DFT results

r2SCAN meta-GGA gives ordered PbSe₀.₅S₀.₂₅Te₀.₂₅ (Cmmm) a volume of 30.0 Å³/atom.

SCAN predicts that scandium(III) selenide (Sc₂Se₃) (P2₁/m) (remark: doubtful) has a mean electron mass of 0.80 m_e.